EAM (force field) gives the (001) face of Co2Cu (P2/m) (6.2 Å slab) a surface formation energy of 1.69 J/m2.

EAM (force field) predicts that the (11-20) face of FeCoNi (P3m1) (6.1 Å slab) has a surface formation energy of 2.03 J/m2.

GGA-PBEsol gives the (100) face of B11 TiAg (P4/nmm) (10.1 Å slab) a surface formation energy of 1.84 J/m2.

GGA-PBE predicts that the (010) face of ordered Ga0.2Al0.8P0.8As0.2 (Cm) (7.9 Å slab) has a surface formation energy of 0.81 J/m2.

MEAM (force field) gives the (001) face of ferrite (Fe) (9.9 Å slab) a surface formation energy of 2.51 J/m2. As measured, Fe (bcc, Im-3m) has a mean surface energy of 2.1 J/m².

GGA-PBE predicts that the (11-20) surface of MgZn3O4 (P3m1) (8.2 Å film) has a surface formation energy of 1.00 J/m2.

LDA gives the (11-20) face of NiAs-type CrSb (P63/mmc) (6.0 Å slab) (remark: doubtful: it includes the strain energy of another functional's geometry) a surface formation energy of 1.38 J/m2.

LDA predicts that the (100) face of TiCoNiSi6 (I4mm) (3.6 Å slab) has a surface formation energy of 1.69 J/m2.

PET-OMAD-S (machine-learned potential) gives the (110) face of double perovskite Ba2LiOsO6 (5.7 Å slab) a surface formation energy of 0.68 J/m2.

LAK predicts that the (10-10) face of h-MgO (18.1 Å slab) (remark: doubtful: it includes the strain energy of another functional's geometry) has a surface formation energy of 1.26 J/m2. Experimentally, MgO (Fm-3m) has a surface energy of 1.2 J/m² (experimental).

LDA gives the (100) face of stishovite (SiO2) (P42/mnm) (10.5 Å slab) (remark: doubtful: it includes the strain energy of another functional's geometry) a surface formation energy of 1.81 J/m2. Experiment gives SiO2 (phase not stated) a mean surface energy of 0.287 J/m² (surface free energy in vacuo).

revPBE predicts that the (11-20) face of ZrMoN2 (P-6m2) (7.3 Å slab) (remark: doubtful: it includes the strain energy of another functional's geometry) has a surface formation energy of 1.24 J/m2.

SevenNet-0 (machine-learned potential) predicts that the (100) face of monoclinic GaAlO3 (C2/m) (11.8 Å slab) has a surface formation energy of 0.43 J/m2.

GGA-PBE predicts that the (010) face of CaC2-II (C2/c) (8.2 Å slab) (remark: doubtful: it includes the strain energy of another functional's geometry) has a surface formation energy of 0.84 J/m2.

GGA-PBE predicts that the (10-10) surface of K2Pb2Si2O7 (P-3) (14.9 Å film) has a surface formation energy of 0.45 J/m2.

PET-OMat-S (machine-learned potential) gives the (100) face of HfCoNiSi2 (I-4m2) (7.5 Å slab) a surface formation energy of 2.18 J/m2.

GGA-PBE predicts that the (0001) surface of W2Mo5 (R-3m) (6.3 Å film) (remark: doubtful: it includes the strain energy of another functional's geometry) has a surface formation energy of 3.14 J/m2.

r²SCAN gives the (010) face of WZrSi2 (Pmc21) (5.0 Å slab) a surface formation energy of 1.82 J/m2.

GGA-PBE gives the (100) face of Au (I4/mmm) (15.2 Å slab) (remark: doubtful: it includes the strain energy of another functional's geometry) a surface formation energy of 0.97 J/m2. Experimentally, Au (fcc, Fm-3m) has a mean surface energy of 1.4 J/m².

LDA gives the (100) face of t-ZrO2 (9.1 Å slab) (remark: doubtful: it includes the strain energy of another functional's geometry) a surface formation energy of 1.73 J/m2. Experiment gives ZrO2 (tetragonal, P42/nmc) a mean surface energy of 0.9 J/m² (nanostructure, surface enthalpy, nanocrystalline samples, area from XRD crystallite size, oxide melt solution calorimetry).

LDA predicts that the (0001) face of rhombohedral Sb (18.4 Å slab) (remark: doubtful: it includes the strain energy of another functional's geometry) has a surface formation energy of 0.35 J/m2.

GGA-PBEsol predicts that the (100) surface of LiNiO2 (C2/m) (4.7 Å film) has a surface formation energy of 0.90 J/m2.

GGA-PBEsol predicts that the (010) surface of Hf3Zr3SiC2N3 (Cm) (10.0 Å film) has a surface formation energy of 3.24 J/m2.

r²SCAN gives the (010) face of K4HfCS6 (Imm2) (17.0 Å slab) a surface formation energy of 0.25 J/m2.

r²SCAN predicts that the (001) face of In2WO6 (P42/mnm) (9.6 Å slab) has a surface formation energy of 1.36 J/m2.

non-SCC DFTB (tight binding) predicts that the (0001) face of beta-Si3N4 (P63/m) (5.8 Å slab) has a surface formation energy of 1.60 J/m2. As measured, Si3N4 (phase not stated) has a mean surface energy of 1.8 J/m² (clean powder).

GGA-PBE gives the (100) face of In2GaPAs2 (Imm2) (4.2 Å slab) a surface formation energy of 0.39 J/m2.

PET-OMat-S (machine-learned potential) predicts that the (010) face of Ge2BiSbTe5 (Cm) (6.2 Å slab) has a surface formation energy of 0.05 J/m2.

SevenNet-0 (machine-learned potential) predicts that the (001) face of Na4IrO4 (I4/m) (4.8 Å slab) has a surface formation energy of 0.39 J/m2.

MACE-MPA-0 (machine-learned potential) predicts that the (110) face of Hf2TiC2O (I4/mmm) (4.5 Å slab) has a surface formation energy of 1.77 J/m2.

r²SCAN predicts that the (100) face of CrNbO4 (I-4m2) (7.7 Å slab) has a surface formation energy of 0.87 J/m2.

GGA-PBEsol gives the (010) face of PbCd4S5 (C2/m) (3.9 Å slab) a surface formation energy of 0.40 J/m2.